Computed values

- Li7Ni8CuBi8 [Fm-3m]: r2SCAN+rVV10 shear modulus 39 GPa, Young's modulus 95 GPa
- cubic CdBe$_{3}$Te$_{4}$ [P-43m, No. 215]: r2SCAN shear modulus 29 GPa, Young's modulus 74 GPa
- triclinic Tl$_{4}$Ca$_{8}$FeTiNb$_{10}$O$_{39}$ [P1, No. 1]: r2SCAN+U shear modulus 36 GPa, Young's modulus 92 GPa
- orthorhombic WGaB [Cmcm, No. 63]: r2SCAN shear modulus 142 GPa, Young's modulus 358 GPa
- tetragonal Y$_{4}$O$_{4}$TeF$_{2}$ [I4/mmm, No. 139]: r2SCAN shear modulus 51 GPa, Young's modulus 132 GPa
- triclinic Sc$_{8}$Hf$_{2}$N$_{9}$ [P-1, No. 2]: r2SCAN shear modulus 153 GPa, Young's modulus 366 GPa
- Ba2AgPb2AsTe3 [P-6m2]: r2SCAN+rVV10 shear modulus 25 GPa, Young's modulus 63 GPa
- tetragonal Ti$_{2}$CuHg [P4mm, No. 99]: r2SCAN shear modulus 53 GPa, Young's modulus 139 GPa
- HgMoTe2 [P63/mmc]: r2SCAN+rVV10 shear modulus 15 GPa, Young's modulus 40 GPa
- ZrGa2Al [P-3m1]: r2SCAN shear modulus 45 GPa, Young's modulus 119 GPa
- Tb2Ni2Al [Immm]: r2SCAN shear modulus 38 GPa, Young's modulus 100 GPa
- tetragonal Ta$_{28}$AgTe$_{4}$Se$_{4}$ [P-42m, No. 111]: r2SCAN+rVV10 shear modulus 35 GPa, Young's modulus 95 GPa
- rhombohedral MgHfSi$_{2}$Te$_{6}$ [R3, No. 146]: r2SCAN shear modulus 12 GPa, Young's modulus 30 GPa
- tetragonal Ta$_{4}$AsS [P4mm, No. 99]: r2SCAN shear modulus 76 GPa, Young's modulus 187 GPa
- orthorhombic YHgInS$_{4}$ [Imma, No. 74]: r2SCAN shear modulus 20 GPa, Young's modulus 56 GPa
- rhombohedral Ti$_{4}$PbC$_{3}$ [R-3m, No. 166]: r2SCAN shear modulus 121 GPa, Young's modulus 295 GPa
- trigonal La$_{6}$MgAl$_{3}$AsSe$_{13}$ [P3, No. 143]: r2SCAN shear modulus 26 GPa, Young's modulus 67 GPa
- cubic Ca$_{2}$N [Fd-3m, No. 227]: r2SCAN+rVV10 shear modulus 26 GPa, Young's modulus 67 GPa
- monoclinic K$_{2}$Cd$_{3}$Te$_{4}$ [Pm, No. 6]: r2SCAN+rVV10 shear modulus 9 GPa, Young's modulus 24 GPa
- orthorhombic DyScS$_{3}$ [Pnma, No. 62]: r2SCAN+rVV10 shear modulus 41 GPa, Young's modulus 105 GPa
- monoclinic CsRbAl$_{2}$Te$_{4}$ [C2/c, No. 15]: r2SCAN+rVV10 shear modulus 9 GPa, Young's modulus 24 GPa
- La2MgO4 [Cmce]: r2SCAN shear modulus 78 GPa, Young's modulus 195 GPa
- tetragonal BaRu$_{2}$P$_{2}$ [I4/mmm, No. 139]: r2SCAN shear modulus 52 GPa, Young's modulus 134 GPa
- monoclinic Li$_{4}$Sr$_{3}$Si$_{2}$N$_{6}$ [C2/m, No. 12]: r2SCAN shear modulus 67 GPa, Young's modulus 164 GPa
- tetragonal La$_{4}$Pd$_{2}$HfTe$_{8}$ [I-4, No. 82]: r2SCAN+rVV10 shear modulus 25 GPa, Young's modulus 66 GPa
- rhombohedral Mg$_{2}$Ti$_{3}$Pt$_{21}$Cu$_{2}$ [R-3m, No. 166]: r2SCAN shear modulus 102 GPa, Young's modulus 268 GPa
- orthorhombic LiMnPO$_{4}$ [Cmcm, No. 63]: r2SCAN shear modulus 52 GPa, Young's modulus 136 GPa
- RaTa2Se4 [Pbcm]: r2SCAN+rVV10 shear modulus 34 GPa, Young's modulus 88 GPa
- tetragonal Mo$_{13}$Sb$_{2}$ [I4/mmm, No. 139]: r2SCAN shear modulus 65 GPa, Young's modulus 167 GPa
- cubic MoO$_{3}$ [P2$_{1}$3, No. 198]: r2SCAN+U shear modulus 26 GPa, Young's modulus 69 GPa
- tetragonal Ho$_{3}$PON$_{4}$ [I4/mcm, No. 140]: r2SCAN shear modulus 131 GPa, Young's modulus 321 GPa
- cubic Ta$_{3}$Ru$_{8}$Al$_{5}$ [Pm-3m, No. 221]: r2SCAN shear modulus 134 GPa, Young's modulus 341 GPa